Calculated properties

compound  symmetry  method  result  observed
O12Sb2W3  P63  r2SCAN+U+rVV10  density 5.86 g/cm³  -
GaMn2Nb  Cmcm  r2SCAN  density 7.44 g/cm³; energy above competing phases 51 meV/atom; cohesive energy 4.13 eV/atom; states at Fermi level 0.57 per eV per atom  -
Cs6Ga4LiNbS12  C2  r2SCAN  density 3.38 g/cm³; energy above competing phases 9 meV/atom; cohesive energy 3.78 eV/atom  -
AlLiMg2N4Sr2  P21/c  r2SCAN  density 3.83 g/cm³; energy above competing phases 29 meV/atom; cohesive energy 4.10 eV/atom  -
PbSiO3  P2/c  r2SCAN+rVV10  density 6.45 g/cm³; energy above competing phases -20 meV/atom; cohesive energy 5.70 eV/atom  density = 6488 kg/m³ (alamosite)
Al22Mg7O40  C2  r2SCAN  density 3.58 g/cm³; energy above competing phases 29 meV/atom; cohesive energy 6.21 eV/atom  -
AlCuP4  P21/c  r2SCAN  density 3.13 g/cm³; energy above competing phases 64 meV/atom; cohesive energy 3.79 eV/atom; states at Fermi level 0.06 per eV per atom  -
MgRu2OsGeSi3  P-1  r2SCAN  density 8.24 g/cm³; energy above competing phases 37 meV/atom; cohesive energy 5.50 eV/atom; states at Fermi level 0.01 per eV per atom  -